Calculated properties

Q: What does DFT (PBEsol) give for TaPt5 (Cmmm, #65) (at 4 GPa) (remark: without LO-TO splitting)?
A: The ω_max(Γ) is 188 cm⁻¹.

Task: estimate the DFT (PBEsol) result for Ta3NbC2N2 (Pmm2, #25).
Answer: ρ(300 K) 49.8 μΩ-cm

Task: estimate the PET-OMAD-S (machine-learned potential) result for HgCd4SSe4 (Imm2, #44).
Answer: bulk modulus K 53 GPa

Q: What does DFT-LDA give for stannite-type Ag2ZnSnS4?
A: The minimum optical phonon frequency ω_min at the Γ point (imaginary modes negative) is 46.63 cm⁻¹.

Task: estimate the HSE06 hybrid DFT result for CsCaLaCl6 (P312) (remark: doubtful: it includes the strain energy of another functional's geometry).
Answer: formation energy from the elements -2.50 eV atom⁻¹

Q: What does r2SCAN+rVV10 give for Hg4MnSe2Te3 (Imm2, #44) (remark: not the ground state; doubtful: it includes the strain energy of another functional's geometry)?
A: The formation energy from the elements is -0.25 eV atom⁻¹.

Task: estimate the DFT (PBEsol) result for cubic CdS (F-43m, #216) (-2% uniaxial strain along [110]).
Answer: ΔE vs. the undeformed cell 1.592 meV per atom and tension-positive uniaxial stress -1.012 GPa

Task: estimate the r2SCAN meta-GGA result for Mg2Cd2ZnTe5 (R3m).
Answer: ρ 4.870 g/cm^3, avg. NN distance rNN 2.761 angstrom, lattice constant a 4.547 angstrom, cell parameter along the c axis 55.80 angstrom and average distance from the Zn site to its 4 nearest neighbors 2.717 angstrom

Task: estimate the WC result for Ti6N (P-31m, #162) (remark: doubtful: it includes the strain energy of another functional's geometry).
Answer: formation energy from the elements -0.58 eV atom⁻¹

Task: estimate the HSE06 hybrid DFT result for Au5In (P-62m, #189).
Answer: calculated bandgap energy 0.00 eV

Task: estimate the DFT-LDA result for ZnCd2STe2 (P3m1).
Answer: V/N 28.3 Å³ per atom

Q: What does r2SCAN+rVV10 give for SO3 (P21/c, #14) (+3% biaxial strain in the (010) plane, other dimensions held)?
A: The ΔE vs. the undeformed cell is 1.968 meV per atom and the avg. in-plane stress (+ = tension) is 0.706 GPa.

Task: estimate the vdW-DF2 result for ZrS2 (R-3m) (-1.5% biaxial strain in the (0001) plane).
Answer: V/N 24.7 Å³ per atom

Task: estimate the r2SCAN meta-GGA result for MgZr6Al (P4/mmm).
Answer: V/N 21.7 Å³ per atom

Task: estimate the r2SCAN meta-GGA result for NbTaW2Si2 (Fmm2, #42).
Answer: formation energy from the elements -0.37 eV atom⁻¹

Task: estimate the DFT (PBEsol) result for AlAs (P42/mnm).
Answer: Hill shear modulus 23.10 GPa, isotropic Young's modulus in the Voigt–Reuss–Hill (VRH) scheme 62.04 GPa, elastic modulus C11 79.29 GPa, elastic modulus C12 61.00 GPa and elastic modulus C13 45.83 GPa
In the lab, AlAs (F-43m) shows a shear modulus of 42.4 GPa and a Young's modulus of 116 GPa.

Task: estimate the DFT (PBEsol) result for CaP (P-62m, #189) (remark: without LO-TO splitting).
Answer: ω_max(Γ) 429 cm⁻¹

Q: What does DFT (PBEsol) give for SrTlB2O6 (R-3, #148)?
A: The formation energy from the elements is -2.01 eV atom⁻¹.

Q: What does PET-OMat-S+D3(BJ) (machine-learned potential) give for ordered Sc0.75Al0.25N (Amm2, #38)?
A: The ω_max(Γ) of the simulation cell is 703.6 cm⁻¹.

Q: What does DFT (PBEsol) give for In2PSb (R3m)?
A: The minimum optical phonon frequency ω_min at the Γ point (imaginary modes negative) is 27.66 cm⁻¹.

Task: estimate the HSE06 hybrid DFT result for MgTiCuZn (F-43m).
Answer: bulk modulus K 96 GPa

Task: estimate the AM05 result for Zn2GaPN4 (I-4, #82).
Answer: calculated lowest direct bandgap 3.114 eV

Task: estimate the HISS result for Y3As2Bi (P-3m1, #164).
Answer: DOS within ~0.2 eV of EF 0.106 states/eV per atom

Q: What does AM05 give for Zr4PdAg (Cmmm, #65) (on the lattice of Zr4PdCu)?
A: The calculated bandgap energy is 0.00 eV.